Simulation summary

Task: estimate the rev-vdW-DF2 result for Ru(0001) with adsorbed AlH₃.
Answer: vibrational zero-point energy change accompanying adsorption 0.07 eV, net Bader charge of the adsorbate 0.53 e, Δφ on adsorption at 1.02 nm² per adsorbate 0.01 eV and highest-frequency harmonic mode of the adsorbate 1895 1/cm

Q: What does rev-vdW-DF2 give for Mo(321) with adsorbed (CH₃)₃CNH₂?
A: The vibrational zero-point energy change accompanying adsorption is 0.04 eV, the net Bader charge of the adsorbate is 0.00 e, the Δφ on adsorption at 1.11 nm² per adsorbate is -1.08 eV and the highest-frequency harmonic mode of the adsorbate is 3334 1/cm.

Task: estimate the rev-vdW-DF2 result for CH₄ adsorbate on the silicon-terminated (112) face of tetragonal-phase MoSi₂.
Answer: vibrational zero-point energy change accompanying adsorption 0.02 eV, net Bader charge of the adsorbate -0.02 e, Δφ on adsorption at 1.24 nm² per adsorbate -0.02 eV and highest-frequency harmonic mode of the adsorbate 3054 1/cm

Task: estimate the rev-vdW-DF2 result for SiBr₄ adsorbate on the silicon-terminated (112) face of tetragonal-phase WSi₂.
Answer: vibrational zero-point energy change accompanying adsorption 0.02 eV, net Bader charge of the adsorbate -0.04 e, Δφ on adsorption at 1.24 nm² per adsorbate -0.13 eV and highest-frequency harmonic mode of the adsorbate 472 1/cm

Task: estimate the rev-vdW-DF2 result for Hacac adsorbed on Al/Sc-terminated Al3Sc(111) (Hacac: acetylacetone (enol)).
Answer: vibrational zero-point energy change accompanying adsorption -0.02 eV, net Bader charge of the adsorbate -1.61 e, Δφ on adsorption at 1.16 nm² per adsorbate -0.75 eV and highest-frequency harmonic mode of the adsorbate 3563 1/cm

Task: estimate the rev-vdW-DF2 result for NHCHCHNH(ads) on NiAl(110) with Al/Ni termination.
Answer: vibrational zero-point energy change accompanying adsorption 0.05 eV, net Bader charge of the adsorbate -1.66 e, Δφ on adsorption at 0.94 nm² per adsorbate -1.02 eV and highest-frequency harmonic mode of the adsorbate 3352 1/cm

Task: estimate the rev-vdW-DF2 result for HCl on Al-terminated θ-CuAl₂(001) (remark: some starts fell apart, so it may be short-lived).
Answer: vibrational zero-point energy change accompanying adsorption 0.02 eV, net Bader charge of the adsorbate -0.14 e, Δφ on adsorption at 1.46 nm² per adsorbate 0.37 eV and highest-frequency harmonic mode of the adsorbate 2270 1/cm

Task: estimate the rev-vdW-DF2 result for HF on the Si-terminated C49-TiSi₂(021) surface (a < c < b).
Answer: vibrational zero-point energy change accompanying adsorption 0.03 eV, net Bader charge of the adsorbate -0.11 e, Δφ on adsorption at 1.36 nm² per adsorbate 0.30 eV and highest-frequency harmonic mode of the adsorbate 3348 1/cm

Q: What does rev-vdW-DF2 give for Rh(MeCp)(chd) adsorbed on Rh(211) (chd: 1,3-cyclohexadiene)?
A: The vibrational zero-point energy change accompanying adsorption is -0.12 eV, the net Bader charge of the adsorbate is -0.04 e, the Δφ on adsorption at 1.78 nm² per adsorbate is -0.98 eV and the highest-frequency harmonic mode of the adsorbate is 3073 1/cm.

Task: estimate the rev-vdW-DF2 result for CH3 adsorbed on Al/Co-terminated CoAl(110).
Answer: vibrational zero-point energy change accompanying adsorption 0.1 eV, net Bader charge of the adsorbate -0.58 e, Δφ on adsorption at 0.91 nm² per adsorbate -0.35 eV and highest-frequency harmonic mode of the adsorbate 2872 1/cm

Task: estimate the rev-vdW-DF2 result for W(110) with adsorbed HCN.
Answer: vibrational zero-point energy change accompanying adsorption 0.06 eV, net Bader charge of the adsorbate -1.43 e, Δφ on adsorption at 1.14 nm² per adsorbate -0.18 eV and highest-frequency harmonic mode of the adsorbate 2943 1/cm

Q: What does rev-vdW-DF2 give for BH₂N(C(CH₃)(NCH₃))(CH₃)(ad) on the iridium (111) crystal face (remark: a bond is so stretched that an adsorbate may be little more than its pieces; some starts fell apart, so it may be short-lived)?
A: The vibrational zero-point energy change accompanying adsorption is -0.03 eV, the net Bader charge of the adsorbate is -0.22 e, the Δφ on adsorption at 1.03 nm² per adsorbate is -1.41 eV and the highest-frequency harmonic mode of the adsorbate is 3048 1/cm.